First-principles data

crystal	symmetry	system	theory	remark	result
wurtzite AlN	P63mc	S on N's site next to a vacancy of N	PBE0	-	transition level ε(3+/2+) measured from the VBM 0.80 eV; transition level ε(2+/+) measured from the VBM 3.78 eV; transition level ε(+/0) measured from the VBM 4.43 eV; transition level ε(0/-) measured from the VBM 5.23 eV; transition level ε(-/2-) measured from the VBM 5.74 eV
o-silicon monophosphide	-	Si monovacancy, 4a (0, 0.2, 0.44)	r²SCAN+rVV10 with HSE06 band edges	further charges may be stable	transition level ε(0/-) measured from the VBM 1.29 eV; transition level ε(0/-) measured down from the CBM 0.58 eV; transition level ε(-/2-) measured from the VBM 1.36 eV; transition level ε(-/2-) measured down from the CBM 0.51 eV